Simulation summary

With r2SCAN+rVV10, we obtain for N2O adsorbed on bare rutile TiO2(110) (coverage 0.87 per nm², intact) a Bader net charge on the adsorbed molecule or its fragments of 0.02 e and a vacuum level shift ΔE_vac due to adsorption of -0.29 eV.
Calculations on C* on N/Ti-terminated TiN(100) with rev-vdW-DF2 yield a net adsorbate charge (Bader partitioning of the electron density) of -0.16 e, an adsorbate-induced work function change, one adsorbate per 1.07 nm² of 0.51 eV and a top harmonic vibrational frequency of the adsorbed species of 963 cm^-1.
With r2SCAN+rVV10, we obtain for AlCl₃ on Pt(111) precovered with 0.25 ML O in fcc sites, (2×2) cell (molecularly adsorbed at 0.94 per nm²) a Bader net charge on the adsorbed molecule or its fragments of 0.24 e and a Φ(with adsorbate) − Φ(without adsorbate) of 0.57 eV.
Calculations on SiH₂Cl₂ adsorbed on the Si-terminated (111) face of C54-type TiSi₂ after preadsorption of 8.8 Br atoms per nm² (slab cell with a surface area of 1.36 nm²) with rev-vdW-DF2 (remark: the surface itself rearranges; the layer rearranges into a lower form than its reference; the search may have missed a lower arrangement of the layer; may include a further rebuilding of the surface; the layer is metastable) yield a net adsorbate charge (Bader partitioning of the electron density) of -0.01 e, a change in surface work function after adsorption of 0.27 eV and a top harmonic vibrational frequency of the adsorbed species of 2217 cm^-1.